Q: What does r²SCAN on HSE06 geometries give for the V_Si–N_C complex in 4H-silicon carbide [#186] (4H polytype, charge -1, spin 1, on the hexagonal site of C and the quasi-cubic site of Si, about Cs symmetry, nucleus: Si with 4 C at 1.82 to 1.90 Å, 1.82 Å from the atom with the most spin, mean of 2 alike, the lower in isotropic coupling's size of 2 such)?
A: The integrated spin magnetization in the atom's Voronoi volume is 0.000 electrons.

Q: What does r²SCAN on HSE06 geometries give for the O_i–H_i complex in diamond cubic silicon [#227] (charge 0, spin 1/2, about Cs symmetry, nucleus: Si with 1 O at 1.65 Å and 3 Si at 2.33 to 2.35 Å, 4.47 Å from the atom with the most spin) (remark: this charge is never the stable one; probably depends on the cell's size)?
A: The integrated spin magnetization in the atom's Voronoi volume is 0.010 electrons.

Q: What does r²SCAN on HSE06 geometries give for a W_Hf center in monoclinic hafnium oxide [#14] (charge 0, spin 1, about C1 symmetry, nucleus: W with 7 O at 2.02 to 2.19 Å, part of the defect and with the most spin)?
A: The integrated spin magnetization in the atom's Voronoi volume is 1.474 electrons.

Task: estimate the HSE06 hybrid DFT result for a C_Si center in β-silicon nitride (charge -3, spin 1/2, about C1 symmetry, nucleus: Si with 4 N at 1.71 to 2.13 Å and 1 C at 1.94 Å, 1.94 Å from the atom with the most spin) (remark: this charge is never the stable one).
Answer: integrated spin magnetization in the atom's Voronoi volume -0.004 electrons, s-orbital spin population in the atom's PAW sphere -0.003 electrons, p-orbital spin population in the atom's PAW sphere -0.008 electrons and integrated d spin density inside the atomic PAW sphere 0.001 electrons

Q: What does DD-PBE0 on HSE06 geometries give for the Ge_Si–C_O complex in alpha-quartz silica [#154] (charge -1, spin 1/2, about C1 symmetry, nucleus: Si with 3 O at 1.63 to 1.65 Å and 1 C at 1.76 Å, 1.76 Å from the atom with the most spin)?
A: The integrated spin magnetization in the atom's Voronoi volume is 0.038 electrons.

Task: estimate the HSE06 hybrid DFT result for the V_Si–P_Ge complex in zinc-blende Si0.5Ge0.5 (an ordered alloy, charge -2, spin 1/2, about Cs symmetry, nucleus: Ge with 4 Si at 2.41 to 2.44 Å, 4.19 Å from the atom with the most spin, mean of 2 alike).
Answer: integrated spin magnetization in the atom's Voronoi volume 0.031 electrons, s-orbital spin population in the atom's PAW sphere 0.004 electrons, p-orbital spin population in the atom's PAW sphere 0.015 electrons and integrated d spin density inside the atomic PAW sphere 0.001 electrons

Task: estimate the HSE06 hybrid DFT result for Ti on Hf's site in HfZrO4 [Pc] (polar orthorhombic phase, Hf and Zr in alternate (001) planes, charge +1, spin 1/2, about C1 symmetry, nucleus: Hf with 7 O at 2.09 to 2.24 Å, 2.13 Å from the atom with the most spin) (remark: a lower, rearranged state exists).
Answer: integrated spin magnetization in the atom's Voronoi volume -0.008 electrons, p-orbital spin population in the atom's PAW sphere -0.001 electrons and integrated d spin density inside the atomic PAW sphere -0.007 electrons

Q: What does r²SCAN on HSE06 geometries give for interstitial C next to interstitial C in C [Fd-3m] (charge -1, spin 1/2, about C1 symmetry, nucleus: C with 3 C at 1.28 to 1.38 Å, part of the defect, 2.4 Å from the atom with the most spin)?
A: The integrated spin magnetization in the atom's Voronoi volume is 0.041 electrons.

Q: What does r²SCAN on HSE06 geometries give for W on In's site next to a vacancy of Zn in InGaZnO4 [P2/m] (Ga and Zn ordered in rows, charge +2, spin 1/2, on the In site with 6 O at a mean 2.19 Å, about C1 symmetry, nucleus: W with 7 O at 1.80 to 2.38 Å, part of the defect, 4.26 Å from the atom with the most spin) (remark: not fully relaxed)?
A: The integrated spin magnetization in the atom's Voronoi volume is 0.000 electrons.

Task: estimate the HSE06 hybrid DFT result for a Fe_Zr center in monoclinic zirconia [#14] (charge +1, spin 5/2, about C1 symmetry, nucleus: Fe with 6 O at 1.80 to 2.22 Å, part of the defect and with the most spin).
Answer: integrated spin magnetization in the atom's Voronoi volume 3.674 electrons, s-orbital spin population in the atom's PAW sphere 0.024 electrons, p-orbital spin population in the atom's PAW sphere 0.026 electrons and integrated d spin density inside the atomic PAW sphere 3.590 electrons

Task: estimate the r²SCAN on HSE06 geometries result for a V_In center in zinc-blende indium phosphide (charge -1, spin 1, about C2v symmetry, nucleus: P with 3 In at 2.52 to 2.53 Å, 3.99 Å from the atom with the most spin, mean of 2 alike) (remark: a lower, rearranged state exists; the ground state is unsure).
Answer: integrated spin magnetization in the atom's Voronoi volume 0.063 electrons